DFT results

## wurtzite-stannite copper zinc silicon selenide
strained cells' levels (r2SCAN, without spin-orbit coupling) results
holes' deformation potential: 1.9 eV

## SrIn₂N₂ in R3̄m, no. 166
strained cells' levels (r2SCAN, without spin-orbit coupling) results
holes' deformation potential: 2.6 eV

## CdBe₂Se₃ in Cmc2₁, no. 36, temperature: 600, bands: hse06, carriers: holes, doping: 19
strained cells' levels (r2SCAN, without spin-orbit coupling) results
holes' deformation potential: 2.0 eV

## germanium monoxide in P2₁2₁2₁, no. 19
strained cells' levels (r2SCAN, without spin-orbit coupling) results
holes' deformation potential: 3.4 eV

## ordered AgGaTe₀.₅S₁.₅ in C2, no. 5, temperature: 600, bands: hse06, carriers: holes, doping: 19
strained cells' levels (r2SCAN, without spin-orbit coupling) results
holes' deformation potential: 2.3 eV

## CuTaO₃ in C2/m, no. 12
strained cells' levels (r2SCAN, without spin-orbit coupling) results
holes' deformation potential: 0.6 eV

## Ca₄Cu₂O₇ in P2₁/c, no. 14
strained cells' levels (r2SCAN, without spin-orbit coupling) results
holes' deformation potential: 1.1 eV

## La₂GeCl₂ in R3̄m, no. 166, temperature: 900, bands: hse06, carriers: holes, doping: 19
strained cells' levels (r2SCAN, without spin-orbit coupling) results
holes' deformation potential: 1.8 eV

## ternary skutterudite Rh2Ge3Se3 in R-3
strained cells' levels (r2SCAN, without spin-orbit coupling) results
holes' deformation potential: 2.9 eV

## LuAgSe₂ in P2₁2₁2₁, no. 19
strained cells' levels (r2SCAN, without spin-orbit coupling) results
holes' deformation potential: 1.5 eV

## LiSi₂N₃ in Cmc2₁, no. 36
strained cells' levels (r2SCAN, without spin-orbit coupling) results
holes' deformation potential: 3.0 eV

## CsGaSe3 in P21/c
strained cells' levels (r2SCAN, without spin-orbit coupling) results
holes' deformation potential: 0.4 eV